Computed values

OsGaO4 (space group P2_1/c, no. 14), (100)-plane biaxial strain: -1% by DFT-PBEsol → average volume per atom 10.3 Å^3/atom
Mo4ZrSTe9 (space group Cm, no. 8) by rVV10 → average volume per atom 26.7 Å^3/atom
Cs2BaPb2Te4 (space group C2/m, no. 12) by DFT-PBEsol → average volume per atom 42.4 Å^3/atom
Sc2CoGaGe (space group C2/m, no. 12) by DFT-r2SCAN → average volume per atom 17.1 Å^3/atom
Ti2VMoSe8 (space group Cm) by r2SCAN+rVV10 → average volume per atom 21.3 Å^3/atom
MgScS2 (space group R-3m, no. 166) by DFT (LDA) → average volume per atom 16.8 Å^3/atom
Mg2NbN3 (space group C2/c) by DFT-r2SCAN → average volume per atom 12.3 Å^3/atom
Ag8Si (space group I4/mmm, no. 139) by DFT-PBEsol → average volume per atom 16.4 Å^3/atom